Calculated properties

r2SCAN on HSE06 geometries gives an Ir atom occupying an Al lattice site in AlN (charge -1, spin 3/2, about C3v symmetry, nucleus: N with 3 Al at 1.84 to 1.85 Å and 1 Ir at 2.14 Å, 2.14 Å from the atom with the most spin, mean of 3 alike) (remark: in a test radical the isotropic part was over 25% off the all-electron value) an isotropic ¹⁴N hyperfine coupling a of 7.85 MHz and an axial ¹⁴N hyperfine coupling b (A∥ = a + 2b) of 1.46 MHz.
DD-PBE0 on HSE06 geometries predicts that a C atom occupying a N lattice site adjacent to a C atom occupying a N lattice site in cubic BN (charge +1, spin 1/2, about C2v symmetry, nucleus: N with 4 B at 1.51 to 1.59 Å, 2.74 Å from the atom with the most spin, mean of 4 alike) has an isotropic ¹⁴N hyperfine coupling a of 1.28 MHz, an axial ¹⁴N hyperfine coupling b (A∥ = a + 2b) of 1.38 MHz, a quadrupole coupling eQVzz/h of ¹⁴N of 0.41 MHz and a net spin on the atom (in its Voronoi cell) of 0.020 electrons.
PBEsol on HSE06 geometries gives a Mg atom occupying a Ga lattice site adjacent to a Mg atom occupying a Ga lattice site in GaN (charge -1, spin 1/2, about Cs symmetry, nucleus: N with 2 Ga at 1.93 Å and 2 Mg at 2.10 to 2.14 Å, with the most spin) an isotropic ¹⁴N hyperfine coupling a of 8.87 MHz, an axial ¹⁴N hyperfine coupling b (A∥ = a + 2b) of 17.7 MHz, a quadrupole coupling eQVzz/h of ¹⁴N of 1.65 MHz and a net spin on the atom (in its Voronoi cell) of 0.389 electrons.